Computed values

At the r2SCAN+rVV10 level, trigonal Pt<sub>3</sub>NiO<sub>8</sub> (space group P-3m1) (+2.25% biaxial (0001) strain at constant perpendicular cell length) shows an average nearest-neighbor distance of 1.979 Å, a minimum distance from Ni to its nearest neighbors of 1.941 Å and a first-shell Ni bond distance (max.) of 1.941 Å.

At the r2SCAN meta-GGA level, monoclinic Cd<sub>5</sub>Mg<sub>2</sub>STe<sub>6</sub> (space group Cm) (+2% [010] uniaxial strain, lateral dimensions fixed) shows an average nearest-neighbor distance of 2.742 Å, a minimum distance from Cd to its nearest neighbors of 2.590 Å and a first-shell Cd bond distance (max.) of 2.865 Å.

At the r2SCAN meta-GGA level, rhombohedral Cd<sub>2</sub>Pt<sub>2</sub>Mg<sub>3</sub> (space group R-3m) (same cell size and shape as Mg<sub>3</sub>Pt<sub>2</sub>In<sub>2</sub>) shows an average nearest-neighbor distance of 2.702 Å and an average distance from the Cd site to its 10 nearest neighbors of 2.934 Å.

At the r2SCAN+D3(BJ) level, orthorhombic C<sub>2</sub>H<sub>6</sub>Cl<sub>5</sub>SeTa (space group Cmc2<sub>1</sub>) ([001]–[100] shear strain: +1.12%) shows an average nearest-neighbor distance of 1.636 Å, a minimum distance from H to its nearest neighbors of 1.085 Å and a first-shell H bond distance (max.) of 1.087 Å.

At the HSE06 hybrid DFT level, LaYO3 (space group P-6m2) (+1.6% biaxial strain in the (0001) plane, other dimensions held) shows an average nearest-neighbor distance of 2.351 Å, a minimum distance from Y to its nearest neighbors of 2.327 Å and a first-shell Y bond distance (max.) of 2.327 Å.

According to r2SCAN meta-GGA, Rh2Ru2WNb (space group Imm2) (fixed NbWRu2Co2 cell) has an average nearest-neighbor distance of 2.548 Å and an average distance from the Rh site to its 6 nearest neighbors of 2.423 Å.

According to rev-vdW-DF2, trigonal PtTiVSe<sub>6</sub> (space group P3m1) (same cell size and shape as VSnPtSe<sub>6</sub>) has an average nearest-neighbor distance of 2.565 Å and an average distance from the Ti site to its 6 nearest neighbors of 2.604 Å.

At the r2SCAN meta-GGA level, orthorhombic chrome carbide (Cr<sub>3</sub>C<sub>2</sub>) (space group Cmcm) (+2.4% [010] uniaxial strain, lateral dimensions fixed) shows an average nearest-neighbor distance of 1.966 Å, a minimum distance from Cr to its nearest neighbors of 1.939 Å and a first-shell Cr bond distance (max.) of 2.153 Å.

According to HSE06 hybrid DFT, tetragonal CrSrO<sub>2</sub> (space group P4/mmm) (+2% biaxial (100) strain at constant perpendicular cell length) has an average nearest-neighbor distance of 2.171 Å, a minimum distance from Cr to its nearest neighbors of 1.997 Å and a first-shell Cr bond distance (max.) of 2.037 Å.

According to HSE06 hybrid DFT, monoclinic Al<sub>2</sub>GaP<sub>3</sub> (space group Cc) (+2% [100] uniaxial strain, lateral dimensions fixed) has an average nearest-neighbor distance of 2.376 Å, a minimum distance from Al to its nearest neighbors of 2.375 Å and a first-shell Al bond distance (max.) of 2.396 Å.

According to r2SCAN meta-GGA, Ti5Ga (space group Cmmm) (on the lattice of Ti5Sn) has an average nearest-neighbor distance of 2.847 Å and an average distance from the Ga site to its 12 nearest neighbors of 2.933 Å.

At the HSE06+D3 level, orthorhombic C<sub>6</sub>H<sub>11</sub>AuCl<sub>2</sub>S<sub>3</sub> (space group P2<sub>1</sub>2<sub>1</sub>2<sub>1</sub>) (+2% [001] uniaxial strain, lateral dimensions fixed) shows an average nearest-neighbor distance of 1.336 Å, a minimum distance from H to its nearest neighbors of 1.089 Å and a first-shell H bond distance (max.) of 1.095 Å.